Simulation summary

Calculations on Y2C3O9 in #199 with r2SCAN shifted to the HSE06 gap yield a photon energy at which the direct absorption coefficient reaches 10 μm⁻¹ of 7.97 eV, a direct-transition absorption coefficient α(589 nm) of 0.00 per μm and an ideal solar cell efficiency for a 0.5 μm thick absorber with direct absorption only of 0.0 %.

Calculations on Cr4CdMgO8 in #216 with r2SCAN+U shifted to the HSE06 gap yield a photon energy at which the direct absorption coefficient reaches 10 μm⁻¹ of 5.18 eV, a direct-transition absorption coefficient α(589 nm) of 0.00 per μm and an ideal solar cell efficiency for a 0.5 μm thick absorber with direct absorption only of 0.0 %.

Calculations on AuCsI2Br in #139 with r2SCAN+rVV10 shifted to the HSE06 gap yield a photon energy at which the direct absorption coefficient reaches 10 μm⁻¹ of 0.85 eV and an ideal solar cell efficiency for a 0.5 μm thick absorber with direct absorption only of 24.3 %.

With r2SCAN shifted to the HSE06 gap, we obtain for U3MgRb4O12 in #229 a photon energy at which the direct absorption coefficient reaches 10 μm⁻¹ of 4.27 eV, a direct-transition absorption coefficient α(589 nm) of 0.00 per μm and an ideal solar cell efficiency for a 0.5 μm thick absorber with direct absorption only of 0.0 %.

With r2SCAN shifted to the HSE06 gap+SOC, we obtain for YNaFr2F6 in #225 a photon energy at which the direct absorption coefficient reaches 10 μm⁻¹ of 9.12 eV, a direct-transition absorption coefficient α(589 nm) of 0.00 per μm and an ideal solar cell efficiency for a 0.5 μm thick absorber with direct absorption only of 0.0 %.

With r2SCAN shifted to the HSE06 gap, we obtain for WMgSr2O6 in #225 a photon energy at which the direct absorption coefficient reaches 10 μm⁻¹ of 5.01 eV, a direct-transition absorption coefficient α(589 nm) of 0.00 per μm and an ideal solar cell efficiency for a 0.5 μm thick absorber with direct absorption only of 0.0 %.

With r2SCAN+rVV10 shifted to the HSE06 gap, we obtain for Rb2LuCuCl6 in Fm-3m a photon energy at which the direct absorption coefficient reaches 10 μm⁻¹ of 5.04 eV, a direct-transition absorption coefficient α(589 nm) of 0.00 per μm and an ideal solar cell efficiency for a 0.5 μm thick absorber with direct absorption only of 0.0 %.

Calculations on yttrium gallium garnet (Ga5Y3O12) with r2SCAN shifted to the HSE06 gap yield a photon energy at which the direct absorption coefficient reaches 10 μm⁻¹ of 6.15 eV, a direct-transition absorption coefficient α(589 nm) of 0.00 per μm and an ideal solar cell efficiency for a 0.5 μm thick absorber with direct absorption only of 0.0 %.

Calculations on TiNiF6 in #225 with r2SCAN+U shifted to the HSE06 gap yield a photon energy at which the direct absorption coefficient reaches 10 μm⁻¹ of 5.26 eV, a direct-transition absorption coefficient α(589 nm) of 0.00 per μm and an ideal solar cell efficiency for a 0.5 μm thick absorber with direct absorption only of 0.0 %.

With r2SCAN shifted to the HSE06 gap, we obtain for LuTlCs2F6 in #225 a photon energy at which the direct absorption coefficient reaches 10 μm⁻¹ of 6.33 eV, a direct-transition absorption coefficient α(589 nm) of 0.00 per μm and an ideal solar cell efficiency for a 0.5 μm thick absorber with direct absorption only of 0.0 %.

With r2SCAN+U shifted to the HSE06 gap, we obtain for TaCoSr2O6 in #225 a photon energy at which the direct absorption coefficient reaches 10 μm⁻¹ of 4.45 eV, a direct-transition absorption coefficient α(589 nm) of 0.00 per μm and an ideal solar cell efficiency for a 0.5 μm thick absorber with direct absorption only of 0.0 %.

Calculations on Na4SrHg3F12 in Im-3 with r2SCAN shifted to the HSE06 gap yield a photon energy at which the direct absorption coefficient reaches 10 μm⁻¹ of 5.67 eV, a direct-transition absorption coefficient α(589 nm) of 0.00 per μm and an ideal solar cell efficiency for a 0.5 μm thick absorber with direct absorption only of 0.0 %.